Calculated properties

Crystal; System; Functional; Remark; Result
amorphous SiO2 film surface with an areal OH density of 4.1/nm²; "reaction O-H* + Ru(EtCp)(dmpd) → O-Ru(EtCp)* + Hdmpd (Ru(EtCp)(dmpd) = (2,4-dimethylpentadienyl)(ethylcyclopentadienyl)ruthenium) at a full inhibitor layer of trimethoxy(propyl)silane (bound by Si(nPr)(OMe)3 + H* → SiC5H13O2* + CH4O; 2.8 per nm²), 1.45 nm² periodic slab model"; optB88-vdW//r2SCAN+rVV10; "not checked against measurements; from a constrained structure, not a true saddle; one patch of a glass that a learned potential made; the slab has a lower form"; "transition-state level, with the zero of energy at the separated reactants 3.16 eV; activation energy Ea referenced to the adsorbed state 4.04 eV; shift of the transition-state energy by the inhibitor, inhibited less uninhibited surface, each at its best site 3.99 eV"
TiN(111) + 1 ML O (next-layer N sites) + 1/3 ML H (on O); "reaction O-H* + MoCl5 → O-MoCl4* + HCl at a full inhibitor layer of trimethoxy(propyl)silane (bound by Si(nPr)(OMe)3 + H* → SiC5H13O2* + CH4O; 1.8 per nm²), 1.62 nm² periodic slab model"; optB88-vdW//r2SCAN+rVV10; "not checked against measurements; from a constrained structure, not a true saddle"; "transition-state level, with the zero of energy at the separated reactants -0.88 eV; shift of the transition-state energy by the inhibitor, inhibited less uninhibited surface, each at its best site 0.16 eV"
clean copper (100) surface; "reaction HfCl4 → HfCl3* + Cl* at a full inhibitor layer of (dimethylamino)trimethylsilane (bound by SiMe3(NMe2) → SiC5H14N* + ½ H2; 2.0 per nm²), less one molecule per cell,, 1.01 nm² periodic slab model"; rev-vdW-DF2//r2SCAN+rVV10; not checked against measurements; "transition-state level, with the zero of energy at the separated reactants -1.03 eV; activation energy Ea referenced to the adsorbed state 0.29 eV; shift of the transition-state energy by the inhibitor, inhibited less uninhibited surface, each at its best site -0.22 eV; reaction energy to the adsorbed products, relative to the separated reactants -1.06 eV"
amorphous SiOₓ with x = 1.5 (modelled as Si44O66); reaction Si-Si + HF → Si-F + H-Si of one molecule with one Si-Si bond, mean over 3 typical bonds; r2SCAN on r2SCAN+rVV10 geometries; "barely checked against measurements; the glass is a bond-switching model; probably about 0.2 eV too low, to judge by coupled cluster on molecules; at some sites a higher saddle may lie on the way"; "E(TS) − E(free molecule) − E(empty glass) 1.35 eV; barrier height from the molecule's lowest-energy configuration adjacent to the bond 1.28 eV"
clean ruthenium (0001) surface; "reaction [C6H17NSi2]H* + Ru(EtCp)2 → [C6H17NSi2]Ru(EtCp)* + EtCpH (Ru(EtCp)2 = bis(ethylcyclopentadienyl)ruthenium) at a full inhibitor layer of hexamethyldisilazane (bound by SiMe3(NHSiMe3) → Si2C6H18N* + ½ H2; 1.9 per nm²), less one molecule per cell,, 1.57 nm² periodic slab model"; rev-vdW-DF2//r2SCAN+rVV10; "not checked against measurements; other bonds change too"; "transition-state level, with the zero of energy at the separated reactants 1.63 eV; reaction energy to the adsorbed products, relative to the separated reactants 1.16 eV; reaction energy to the fully separated products, referenced to the separated reactants 2.15 eV"
amorphous Si3N4 surface with 4.3 NH2 nm⁻² and 4.3 NH nm⁻²; reaction N-H* + MoOF4 → N-MoF4(OH)*, 1.16 nm² periodic slab model; r2SCAN+rVV10; "this method missed its lab check on barriers; a higher saddle may lie on the way; its edge-sharing tetrahedra may be unusually reactive; one patch of a glass that a learned potential made; the saddle may be that of another motion; the slab has a lower form"; transition-state level, with the zero of energy at the separated reactants -0.23 eV
clean molybdenum (110) surface; "reaction Mo(CO)6 → Mo(CO)5* + CO* at a full inhibitor layer of trimethoxy(propyl)silane (bound by Si(nPr)(OMe)3 → SiC5H13O2* + CH2O* + ½ H2; 2.0 per nm²), 1.54 nm² periodic slab model"; r2SCAN+rVV10; "not checked against measurements; from a constrained structure, not a true saddle; other bonds change too; the inhibitors move aside, over an unknown barrier; the top may be a constrained point on the way into the layer"; "transition-state level, with the zero of energy at the separated reactants 0.28 eV; shift of the transition-state energy by the inhibitor, inhibited less uninhibited surface, each at its best site 5.59 eV"
bare Co(0001); "reaction Hf(NMe2)4 → C8H23HfN4* + H* (by C-H scission; Hf(NMe2)4 = tetrakis(dimethylamido)hafnium) at a full inhibitor layer of butanethiol (bound by BuSH → C4H9S* + ½ H2; 6.1 per nm²), 1.47 nm² cell"; optB88-vdW//r2SCAN+rVV10; "not checked against measurements; a surface atom is drawn up, over an unknown barrier; from a constrained structure, not a true saddle"; "transition-state level, with the zero of energy at the separated reactants 4.44 eV; activation energy Ea referenced to the adsorbed state 5.13 eV"
amorphous Al2O3 with 7.2 OH per nm²; "reaction O-H* + MoO2Cl2 → O-MoO2Cl* + HCl at a full inhibitor layer of 1,2-ethanedithiol (bound by ethanedithiol + OH* → C2H5S2* + H2O; 2.7 per nm²), 1.11 nm² cell"; rev-vdW-DF2//r2SCAN+rVV10; "not checked against measurements; one patch of a glass that a learned potential made; the slab has a lower form"; "transition-state level, with the zero of energy at the separated reactants 0.59 eV; activation energy Ea referenced to the adsorbed state 1.49 eV; reaction energy to the adsorbed products, relative to the separated reactants 0.33 eV; reaction energy to the fully separated products, referenced to the separated reactants 0.33 eV"
Ta3N5 glass; reaction Ta-N + H2O → Ta-OH + H-N of one molecule with one Ta-N bond, minimum from a search over such bonds; r2SCAN+rVV10; "barely checked against measurements; a learned potential made the glass; probably about 0.2 eV too low, to judge by coupled cluster on molecules; the search is unsure in glasses with a metal; the molecule may have easier ways to react; the attacked bond doesn't fully break"; E(TS) − E(free molecule) − E(empty glass) -0.44 eV
fluorinated bixbyite In2O3(111) with 10.1 F/nm²; etch step *InF4 + *O + HF(g) + HF(g) → *InF4-F + *O-H + HF(g) (HF splitting its H-F bond over InF4 and O, with a second HF as the proton's relay), in-plane supercell area: 1.78 nm2; rev-vdW-DF2//r2SCAN+rVV10; "not checked against measurements; a barrierless path may exist; a higher saddle may lie on the way; the saddle covers only a later part of the step; the saddle may be that of another motion; the surface has many forms, and lower ones may exist"; relative energy of the transition state, with the separated reactants as zero -1.11 eV
amorphous TiO2 film surface with an areal OH density of 4.1/nm²; "reaction Ru(tmm)(CO)3 → Ru(tmm)(CO)2* + CO (Ru(tmm)(CO)3 = tricarbonyl(trimethylenemethane)ruthenium) at a full inhibitor layer of acetic acid (bound by AcOH + OH* → C2H3O2* + H2O; 4.1 per nm²), less one molecule per cell,, 1.46 nm² periodic slab model"; r2SCAN+rVV10; "not checked against measurements; from a constrained structure, not a true saddle; one patch of a glass that a learned potential made"; "transition-state level, with the zero of energy at the separated reactants 0.95 eV; activation energy Ea referenced to the adsorbed state 1.74 eV; shift of the transition-state energy by the inhibitor, inhibited less uninhibited surface, each at its best site -0.03 eV"
Mo native oxide, modeled as a-MoO3 with 4.1 OH/nm²; reaction OH* + Hacac → acac* + H2O (Hacac = acetylacetone (enol)), 1.46 nm² periodic slab model; HSE06-D3(BJ)//r2SCAN+rVV10; "r2SCAN+rVV10 missed its lab check on barriers; one patch of a glass that a learned potential made"; transition-state level, with the zero of energy at the separated reactants -0.51 eV
clean platinum (111) surface; reaction RuCp2 → Ru(C5H5)* + C5H5* (RuCp2 = bis(cyclopentadienyl)ruthenium), 1.07 nm² periodic slab model; r2SCAN+rVV10; "this method missed its lab check on barriers; a higher saddle may lie on the way; its electronic state is in doubt"; transition-state level, with the zero of energy at the separated reactants -2.03 eV
OSG (SiCOH) with two methyl groups per three Si atoms (modeled as Si27C18O45H54); reaction Si-CH3 + NH3 → Si-NH2 + CH4 of one molecule with one Si-CH3 bond, one site picked for a low-lying TS, d(Si–C) = 1.83 Å, attacked Si bound to 3 O + 1 C, leaving C to 3 H + 1 Si, ∠Si–C–X = 110°, 110°, 113°; r2SCAN on r2SCAN+rVV10 geometries; "barely checked against measurements; the glass is a bond-switching model; probably about 0.2 eV too low, to judge by coupled cluster on molecules"; "E(TS) − E(free molecule) − E(empty glass) 2.01 eV; barrier height from the molecule's lowest-energy configuration adjacent to the bond 1.48 eV"
clean tungsten (110) surface; "reaction HfCp(NMe2)3 → C11H22HfN3* + H* (by C-H scission; HfCp(NMe2)3 = (cyclopentadienyl)tris(dimethylamido)hafnium) at a full inhibitor layer of 1,2,4-triazole (bound by triazole → C2H3N3*; 2.7 per nm²), less one molecule per cell,, 1.48 nm² periodic slab model"; r2SCAN+rVV10; not checked against measurements; "transition-state level, with the zero of energy at the separated reactants -1.83 eV; activation energy Ea referenced to the adsorbed state 0.62 eV; shift of the transition-state energy by the inhibitor, inhibited less uninhibited surface, each at its best site 1.38 eV; reaction energy to the adsorbed products, relative to the separated reactants -3.29 eV"
phosphosilicate glass (PSG) with P:Si = 1:8 (Si32P4O74 model); reaction P-O + H2 → P-H + H-O of one molecule with one P-O bond, minimum from a search over such bonds; r2SCAN on r2SCAN+rVV10 geometries; "barely checked against measurements; the glass is a bond-switching model; probably about 0.2 eV too low, to judge by coupled cluster on molecules; a higher saddle may lie on the way; the H passes by way of another atom"; E(TS) − E(free molecule) − E(empty glass) 2.16 eV
low-k organosilicate glass (SiCOH) with a 1:3 CH3:Si ratio (Si30C10O55H30 supercell); reaction Si-CH3 + NH3 → Si-NH2 + CH4 of one molecule with one Si-CH3 bond, one site picked for a low-lying TS, d(Si–C) = 1.83 Å, attacked Si bound to 3 O + 1 C, leaving C to 3 H + 1 Si, ∠Si–C–X = 110°, 111°, 112°; r2SCAN on r2SCAN+rVV10 geometries; "barely checked against measurements; the glass is a bond-switching model; probably about 0.2 eV too low, to judge by coupled cluster on molecules"; "E(TS) − E(free molecule) − E(empty glass) 2.12 eV; barrier height from the molecule's lowest-energy configuration adjacent to the bond 1.83 eV"
amorphous HfO2 film surface with an areal OH density of 6.7/nm²; "reaction O-[C3H9Si]* + HfCl4 → O-HfCl3* + [C3H9Si]Cl at a full inhibitor layer of (dimethylamino)trimethylsilane (bound by SiMe3(NMe2) + H* → SiC3H9* + C2H7N; 2.5 per nm²), less one molecule per cell,, 1.19 nm² periodic slab model"; ωB97M-V//r2SCAN+rVV10; "not checked against measurements; one patch of a glass that a learned potential made"; "transition-state level, with the zero of energy at the separated reactants -0.30 eV; activation energy Ea referenced to the adsorbed state 2.31 eV; reaction energy to the adsorbed products, relative to the separated reactants -1.31 eV; reaction energy to the fully separated products, referenced to the separated reactants -0.58 eV"
H-covered GaN(0001)-2×2 with N adatoms; reaction CH3(g) + H* → CH4(g) (abstraction by a radical) at a surface N adatom, 1.05 nm² cell; RPBE//r2SCAN+rVV10; "r2SCAN+rVV10 missed its lab check on barriers; a higher saddle may lie on the way; the barrier may be largely the molecule's release from another site"; "ΔE‡ measured from the infinitely separated reactants 0.39 eV; reverse reaction barrier relative to the adsorbed product state 0.36 eV"
amorphous Ta2O5 with 4.7 OH per nm²; "reaction O-H* + Ru(tmm)(CO)3 → O-Ru(CO)3(tmm·H)* (Ru(tmm)(CO)3 = tricarbonyl(trimethylenemethane)ruthenium) at a full inhibitor layer of aniline (bound by aniline + OH* → C6H6N* + H2O; 3.9 per nm²), less one molecule per cell,, 1.27 nm² cell"; optB88-vdW//r2SCAN+rVV10; "not checked against measurements; one patch of a glass that a learned potential made; the slab has a lower form"; "transition-state level, with the zero of energy at the separated reactants 0.42 eV; activation energy Ea referenced to the adsorbed state 1.20 eV; shift of the transition-state energy by the inhibitor, inhibited less uninhibited surface, each at its best site 0.36 eV; reaction energy to the adsorbed products, relative to the separated reactants -0.74 eV"
amorphous SiOCN with 11% H (modelled as Si40O40N18C10H14); reaction Si-C + H2 → Si-H + H-C of one molecule with one Si-C bond, at one 1.93 Å bond picked as typical, with the attacked Si bonded to 1 O, 1 N and 2 C, and the leaving C to 4 Si at angles of 102°, 107° and 113° to the bond; r2SCAN on r2SCAN+rVV10 geometries; "barely checked against measurements; the glass is a bond-switching model; other bonds change too; probably about 0.2 eV too low, to judge by coupled cluster on molecules"; "E(TS) − E(free molecule) − E(empty glass) 2.86 eV; barrier height from the molecule's lowest-energy configuration adjacent to the bond 0.96 eV"
otherwise H-covered 4H-SiC(0001); reaction B(CH3)3(g) → B(CH3)2* + CH3* (dissociative adsorption) at two neighbouring top atoms (bare Si and bare Si), 0.98 nm² cell; rev-vdW-DF2//r2SCAN+rVV10; "r2SCAN+rVV10 missed its lab check on barriers; a spin crossing wasn't calculated; its electronic state is in doubt"; ΔE‡ measured from the infinitely separated reactants -0.76 eV
Cu2O(100) with 5.6 bridging OH/nm² (model of native copper oxide); "reaction Ru(tmm)(CO)3 → Ru(tmm)(CO)2* + CO (Ru(tmm)(CO)3 = tricarbonyl(trimethylenemethane)ruthenium) at a full inhibitor layer of ethanol (bound by EtOH + OH* → C2H5O* + H2O; 5.6 per nm²), less one molecule per cell,, 1.43 nm² periodic slab model"; rev-vdW-DF2//r2SCAN+rVV10; not checked against measurements; "transition-state level, with the zero of energy at the separated reactants 2.08 eV; activation energy Ea referenced to the adsorbed state 2.63 eV; shift of the transition-state energy by the inhibitor, inhibited less uninhibited surface, each at its best site 1.16 eV; reaction energy to the adsorbed products, relative to the separated reactants 0.88 eV; reaction energy to the fully separated products, referenced to the separated reactants 2.04 eV"
x = 1.75 composition of a-SiOₓ modeled by Si40O70; reaction Si-O + HF → Si-F + H-O of one molecule with one Si-O bond, site selected as typical, Si–O distance 1.62 Å, first shell of 4 O for the attacked Si and 2 Si for the leaving O, Si–O–Si = 135°; PBE0-D3(BJ) on r2SCAN+rVV10 geometries; "barely checked against measurements; the glass is a bond-switching model; probably about 0.2 eV too low, to judge by coupled cluster on molecules; the attacked bond doesn't fully break; a higher saddle may lie on the way"; "E(TS) − E(free molecule) − E(empty glass) 1.17 eV; barrier height from the molecule's lowest-energy configuration adjacent to the bond 1.56 eV"
clean (110)-oriented NiAl surface; "reaction MoCl5 → MoCl4* + Cl* at a full inhibitor layer of aniline (bound by aniline → C6H6N* + ½ H2; 4.3 per nm²), 0.92 nm² periodic slab model"; rev-vdW-DF2//r2SCAN+rVV10; "not checked against measurements; the inhibitors move aside, over an unknown barrier; the top may be a constrained point on the way into the layer"; transition-state level, with the zero of energy at the separated reactants 1.53 eV